We ran r2SCAN meta-GGA on trigonal Cu2MgBaP2 (P-3m1) ((11-20) biaxial strain, ε = -0.5%) (remark: without LO-TO splitting) and found that its highest zone-center phonon is 276 cm⁻¹.
When CaAgP (P63/mmc) is calculated with r2SCANh, the theoretical band gap is 0.92 eV.